{"formula": "In3B5C", "sg": "Amm2", "xc": "rSCAN", "N(E) within ~0.2 eV of E_F [states/eV per atom]": 0.202}
{"formula": "phenacite-type Ge3N4", "case": "-1.2% isotropic strain within the (0001) plane", "xc": "SevenNet-0 (machine-learned potential)", "total energy per atom referenced to zero strain [meV/atom]": 3.885, "mean in-plane stress (negative in compression) [GPa]": -4.138}
{"formula": "Ga3InTeSe3", "sg": "P3m1", "xc": "MACE-MPA-0+D3(BJ) (machine-learned potential)", "min. optical phonon freq. at Γ (imag. as negative) [cm^-1]": 20.32}
{"formula": "PbCdSe2", "sg": "P4mm", "case": "under 2 GPa pressure", "xc": "rev-vdW-DF2", "mean atomic volume [A^3/atom]": 25.6}